formula	symmetry	functional	energy of formation [eV per atom]
CsSe3Cl	P2	r²SCAN	-0.86
BiAuCs2	Cmme	r²SCAN+rVV10	-0.51
PdSeS	P21	optB86b-vdW	-0.27
Co3K4F12	P4/mmm	r²SCAN+U	-2.63